Calculated properties

unsupported (100) nanosheet comprising 6 cationic layers of antipolar Pbca-ZrO2, Miller indices referred to a 10.1 × 5.3 × 5.1 Å cell, 2 NH3 adsorbed per 27 Å² surface cell on each side by r2SCAN+rVV10 (remark: not checked against measurements) -> average bond length d_avg between surface NH3 and its 1 coordinating cation 2.37 angstrom, average net charge from Bader analysis of surface NH3 coordinated to 1 metal center 0.03 e, mean cation–O bond length for 2-coordinate O at the surface 2.06 angstrom, ⟨q_Bader⟩ of surface O_2c -1.30 e, mean cation–O bond length for 4-coordinate O at the surface 2.22 angstrom, ⟨q_Bader⟩ of surface O_4c -1.36 e
a free-standing (111) film of 5 cation layers cut from polar orthorhombic (Pca21) HfO2, polar axis c, with 3 NH3 taken up on each face per 45 Å² cell by r2SCAN+rVV10 (remark: not checked against measurements) -> average M–NH3 bond length for NH3 attached to 1 metal center at the P+ surface 2.40 angstrom, mean net charge from Bader analysis of NH3 with 1 cation neighbour on the polarisation's positive face 0.02 e, average M–O_2c bond length on the positive polar face 2.05 angstrom, mean Bader charge q_B of μ_2-O at the surface on the positive side of the polarization -1.31 e, average M–O_3c bond length on the positive polar face 2.12 angstrom, mean Bader charge q_B of μ_3-O at the surface on the positive side of the polarization -1.33 e
free-standing Hf0.5Zr0.5O2 slab (parent phase: monoclinic P21/c, orientation: (-111), cation layers: 5), Hf/Zr in alternate layers, double-sided adsorption, 1 NH3 per side, cell area 44 Å² by r2SCAN+rVV10 (remark: not checked against measurements) -> average bond length d_avg between surface NH3 and its 1 coordinating cation 2.37 angstrom, average net charge from Bader analysis of surface NH3 coordinated to 1 metal center 0.07 e, mean cation–O bond length for 2-coordinate O at the surface 2.01 angstrom, ⟨q_Bader⟩ of surface O_2c -1.26 e, mean cation–O bond length for 3-coordinate O at the surface 2.15 angstrom, ⟨q_Bader⟩ of surface O_3c -1.33 e
a free-standing (100) film of 6 cation layers cut from brookite (Pbca) TiO2, indexed on a 9.2 × 5.4 × 5.1 Å cell, with 1 NH3 taken up on each face per 28 Å² cell by r2SCAN+rVV10 (remark: not checked against measurements) -> average bond length d_avg between surface NH3 and its 1 coordinating cation 2.21 angstrom, average net charge from Bader analysis of surface NH3 coordinated to 1 metal center 0.09 e, mean cation–O bond length for 2-coordinate O at the surface 1.86 angstrom, ⟨q_Bader⟩ of surface O_2c -1.12 e, mean cation–O bond length for 3-coordinate O at the surface 1.95 angstrom, ⟨q_Bader⟩ of surface O_3c -1.17 e
freestanding (110)-oriented rutile SnO2 (P42/mnm) film 4 cation layers thick, double-sided adsorption, 1 NH3 per side per (2×1) cell of 43 Å² by r2SCAN+rVV10 (remark: not checked against measurements) -> average bond length d_avg between surface NH3 and its 1 coordinating cation 2.23 angstrom, average net charge from Bader analysis of surface NH3 coordinated to 1 metal center 0.15 e, mean cation–O bond length for 2-coordinate O at the surface 2.01 angstrom, ⟨q_Bader⟩ of surface O_2c -1.25 e, mean cation–O bond length for 3-coordinate O at the surface 2.07 angstrom, ⟨q_Bader⟩ of surface O_3c -1.29 e